Simulation summary

When Ag3NbS2Te2 [C2] is calculated with GGA-PBEsol, the volume is 25.2 Å³ per atom.
When BiSbTe2I2 [Pm, No. 6] is calculated with HSE06+D3, the theoretical smallest direct gap is 1.537 eV.